DFT results

According to an optimally tuned hybrid (PBE-based), KMgHF2 [P4/mmm] has a computed difference between the minimum direct gap and the fundamental gap with the optimally tuned hybrid functional of 0.26 eV, an optimally tuned short-range exact-exchange fraction of 54.5 % and a quadratic spread of the Wannier function used to tune the functional of 2.16 Å².
According to r2SCAN+rVV10, Tl2ZnCl4 (thallium tetrachlorozincate) [P21/c, No. 14] has a formation enthalpy of -1.3 eV atom⁻¹.